First-principles data

PBEsol run on NiSi2 (Fm-3m), random vacancies on the Ni sublattice, defect-to-lattice-site ratio 2.9:100, corresponding to 9% of the nickel positions finished: g(E_F), electronic density of states per atom at the Fermi level = 0.32 states/(eV atom)
PBEsol run on Al3Sc (Pm-3m), random vacancies on the Al sublattice, defect-to-lattice-site ratio 12.0:100, corresponding to 16% of the aluminum positions finished: g(E_F), electronic density of states per atom at the Fermi level = 0.46 states/(eV atom)
PBEsol run on ZrN (Fm-3m), randomly placed C atoms on N sites, 2.9 per 100 lattice sites, or 6% of the N sites finished: g(E_F), electronic density of states per atom at the Fermi level = 0.35 states/(eV atom)
r2SCAN on PBEsol geometries run on Ru (P63/mmc), randomly located boron interstitial defects (B_i), 3.1 defects per 100 lattice sites finished: g(E_F), electronic density of states per atom at the Fermi level = 0.80 states/(eV atom)